Calculated properties

Crystal; Space group; Functional; Calculated direct gap E_g,dir [eV]
HgS3Zn2; No. 44; HSE06; 2.055